## TaNb2Zn in P4/mmm
r2SCAN results
shear modulus: 50.9 GPa
modulus of elasticity in tension: 139 GPa
negative ratio of transverse to axial strain: 0.36
density: 10.6 g/cc
bulk modulus (K): 169 GPa
universal anisotropy index (5G_V/GR + KV/KR − 6): 1.5

## SrCa2 intermetallic in P-3m1
r2SCAN results
formation enthalpy: 0.03 eV/atom

## V6O7F5 in P1
r²SCAN+U results
ratio of bulk to shear moduli (K/G): 2.25
longitudinal speed of sound: 7.88 km s⁻¹
S-wave velocity VS: 4.16 km s⁻¹
average speed of sound: 4.65 km s⁻¹
T_Debye: 627 K
minimal lattice thermal conductivity (k_min): 1.8 W/(m·K)

## Hf3NbSe8 (hafnium niobium selenide) in R-3m
r²SCAN+rVV10 results
PDOS(EF) of hafnium 5d orbitals per eV per atom of Hf: 0.14
PDOS(EF) of niobium 4d orbitals per eV per atom of Nb: 1.13
PDOS(EF) of selenium 4p orbitals per eV per atom of Se: 0.080